{"formula": "interstitial C near the interface of SiO2 on 4H-SiC(11-20)", "case": "6.3 Å into the 4H-SiC from interface 2, bonded to 1 C + 2 Si at charge +2, bonded to 1 C + 3 Si at charge -2", "xc": "HSE06", "remark": "one site in one model", "total spin magnetization in charge state +1 [Bohr magnetons]": 1, "distance from the C atom to its nearest bonded neighbour, C, charge state +1 [Å]": 1.307, "IAO charge of the C atom, charge state +1 [e]": -0.49, "largest Hirshfeld-projected spin on any one atom, an C atom, charge state +1 [Bohr magnetons]": 0.31}